Calculated properties

Task: estimate the PBEsol ΔSCF on r²SCAN+rVV10 geometries result for a surface Hf atom (bonded to 4 O, and to F of the adsorbate; 0.9 Å below the adsorbate-free surface's top heavy atom) beside intact adsorbed BF3 on bare monoclinic HfO2(001) (coverage 0.95 per nm²) (remark: its lab check passed, but had no case like this; the surface is metastable, as it has a lower form; partly dissociated, with a bond stretched by over 18%; its calibration, in a metal, may not carry over; at best metastable, as a reacted form is lower; a bond of the surface opens; less sure for a transition metal in a compound).
Answer: BE(Hf 4f7/2) relative to E_vac of the surface prior to adsorption (single-line experimental calibration) 22.06 eV